Simulation summary

r²SCAN predicts that TbPt2In (P63/mmc) has an elastic modulus c11 of 198 GPa, an elastic modulus c12 of 132 GPa, an elastic modulus c13 of 96.4 GPa, an elastic modulus c33 of 183 GPa and an elastic modulus c44 of 46.8 GPa.
r²SCAN gives Cu3Al (Pmmm) an elastic modulus c44 of 108 GPa, an elastic modulus c55 of 66.4 GPa and an elastic modulus c66 of 114 GPa.
r²SCAN predicts that Sr2In2Sn3 (C2/m) has an elastic modulus c46 of -4.1 GPa.
r²SCAN predicts that D1a TiCu4 has an elastic modulus c11 of 210 GPa, an elastic modulus c12 of 120 GPa, an elastic modulus c13 of 147 GPa, an elastic modulus c33 of 191 GPa, an elastic modulus c44 of 94.0 GPa and an elastic modulus c66 of 85.2 GPa.
r²SCAN predicts that Ca2Pt2Ag (Immm) has an elastic modulus c11 of 149 GPa, an elastic modulus c12 of 99.1 GPa, an elastic modulus c13 of 44.6 GPa, an elastic modulus c22 of 135 GPa, an elastic modulus c23 of 50.8 GPa and an elastic modulus c33 of 120 GPa.
r²SCAN predicts that Sc3HfZn4 (P4/mmm) has an elastic modulus c11 of 126 GPa, an elastic modulus c12 of 75.6 GPa, an elastic modulus c13 of 73.3 GPa, an elastic modulus c33 of 127 GPa, an elastic modulus c44 of 79.3 GPa and an elastic modulus c66 of 78.8 GPa.
r2SCAN+rVV10 gives TaNb2VSe8 (R3m) an elastic modulus c11 of 151 GPa, an elastic modulus c12 of 49.4 GPa, an elastic modulus c13 of 10.9 GPa, an elastic modulus c33 of 46.2 GPa, an elastic modulus c44 of 12.7 GPa and an elastic modulus c14 of 3.0 GPa.
r²SCAN gives ErAlGe (Cmcm) an elastic modulus c11 of 180 GPa, an elastic modulus c12 of 63.4 GPa, an elastic modulus c13 of 34.4 GPa, an elastic modulus c22 of 156 GPa, an elastic modulus c23 of 42.2 GPa and an elastic modulus c33 of 211 GPa.